At the r2SCAN level, tetragonal Ga<sub>3</sub>Ni<sub>12</sub>W (space group P4/mmm) shows a bulk elastic modulus of 217 GPa.

At the r2SCAN level, the hexagonal GaMg<sub>6</sub>Ge<sub>2</sub> (20-21) surface (space group P-62m) shows a surface energy γ of 0.81 J/m2.

According to r2SCAN, the tetragonal Pd<sub>6</sub>HfPr (112) surface (space group P4/mmm) has a surface energy γ of 1.58 J/m2.

According to r²SCAN+rVV10, the (001) surface of PdSnSe3 (space group C2/m) has an ionization potential of 5.84 eV.

According to PBEsol, A15 V3Ge (space group Pm-3n) has a bulk elastic modulus of 202 GPa. In the lab, it shows a bulk modulus of 169.2 GPa (298 K, adiabatic).

According to r²SCAN+rVV10, the monoclinic Sn<sub>4</sub>SI<sub>6</sub> (201) surface (space group C2/m) has a surface energy γ of 0.22 J/m2.

At the r2SCAN level, triclinic Au<sub>13</sub>Pt<sub>2</sub> (space group P-1) shows an atomic volume of 17.2 Å³/atom.

According to r2SCAN, the neutral Ga vacancy in orthorhombic Ga<sub>2</sub>Au<sub>3</sub>Ba (space group Cmcm) has a change in net spin moment caused by a single vacancy of 0.00 Bohr magnetons.

According to r2SCAN, the (11-22) surface of ZrRu2 (space group P63/mmc) has a surface energy γ of 2.51 J/m2.

According to r2SCAN, LiSrYS3 (space group Pnma) has a bulk elastic modulus of 52 GPa.

According to r2SCAN, the neutral C vacancy in orthorhombic Ta<sub>3</sub>ScC<sub>4</sub> (space group Cmmm) (under carbon-rich conditions) has an E<sub>form</sub> of 0.79 eV.

At the HSE06 level, orthorhombic BaNa<sub>2</sub>Si<sub>4</sub> (space group Ima2) shows a calculated lowest direct bandgap of 1.66 eV and a calculated band gap in the presence of spin-orbit coupling of 1.52 eV.

According to r2SCAN, a neutral Zn vacancy in ZnIn2Te4 (space group I-4) has a change in net spin moment caused by a single vacancy of 0.00 Bohr magnetons.

According to r²SCAN+U, monoclinic AgCeP<sub>4</sub>O<sub>12</sub> (space group P2<sub>1</sub>/c) (remark: the magnetic order is undecided) has a magnetization M of 0.06 μB per atom.

At the r2SCAN level, tetragonal NbGeAs (space group P4/nmm) shows a shear modulus μ of 92 GPa and an elastic modulus of 229 GPa.

At the r2SCAN level, the (101) surface of Pd5AgP (space group P4/mmm) shows a surface energy γ of 1.43 J/m2.

At the r²SCAN+rVV10 level, rhombohedral InBi<sub>3</sub>Te<sub>4</sub> (space group R-3m) shows a crystallographic density D<sub>x</sub> of 7.77 g/cm3, an energy above the convex hull of competing phases of 32 meV/atom, an E<sub>coh</sub> per atom of 2.79 eV/atom and a density of states at the Fermi level of 0.55 per eV per atom.

According to r2SCAN, the neutral Zn vacancy in tetragonal Zn<sub>5</sub>SeS<sub>4</sub> (space group I-4m2) (under zinc-rich conditions) has an E<sub>form</sub> of 4.07 eV.

According to r2SCAN, orthorhombic ZnCd<sub>2</sub>Ca (space group Cmcm) has a magnetization M of 0.00 μB per atom.

According to TDDFT on the F centre (PBE0, in an embedded cluster), Na2LiCl3 (space group P-3m1) has a mean F-band absorption energy E<sub>abs</sub> from time-dependent DFT of 3.19 eV, a lowest F-center absorption energy (TDDFT) of 3.04 eV and a F-center band splitting (TDDFT) of 0.24 eV.

At the r2SCAN level, ilmenite AgSbO3 (space group R-3) shows a crystallographic density D<sub>x</sub> of 6.67 g/cm3 and an E<sub>coh</sub> per atom of 3.92 eV/atom.

According to RPBE, the (0001) surface of La2Pt6Al (space group R-3m) has a RPBE ΔE<sub>ads</sub>(*H) of -0.92 eV.

According to r2SCAN, orthorhombic AlZr<sub>4</sub>N<sub>2</sub> (space group Cmcm) has a surface energy of the most stable facet and termination in the N-rich limit of 1.70 J/m2 and an electron work function for the energetically most favorable surface orientation and termination in the nitrogen-rich limit of 3.63 eV.

At the HSE06, as a correction to r²SCAN+rVV10 level, the tetragonal SrSb<sub>2</sub>F<sub>12</sub> (001) surface (space group P-4m2) shows a HSE06 ionization potential of 12.17 eV and a HSE06 electron affinity of the most stable surface of 4.50 eV.